First-principles data

Crystal & Space group & System & Theory & Remark & Result \\
\hline
SnGe$_3$S$_4$Se$_4$ & P222, No. 16 & - & rVV10 & - & volume 28.4 A^3/atom \\
Sr2YCu3O6 & - & (101) film, about 11 Å thick (on the ordered crystal's own axes), with Zn for the outermost Cu & DFT (PBEsol) & - & mean nearest-neighbour distance 2.005 angstrom; z$_{max}$ − z$_{min}$ of the atomic positions 9.874 angstrom; d$_{NN}$ between a substituted site and the rest of the film 1.955 angstrom \\
Li4SSe & P4/mmm & (101) surface, 10.0 Å film & vdW-DF2 & - & conduction band minimum below the vacuum level 1.94 eV \\
Nb$_4$VN$_5$ & P$\bar{6}$m2, No. 187 & O$_\text{N}$ (site 2 of 3), 1/20 substitution & optB88-vdW & doubtful: it includes the strain energy of another functional's geometry & energy of substitution -1.42 eV \\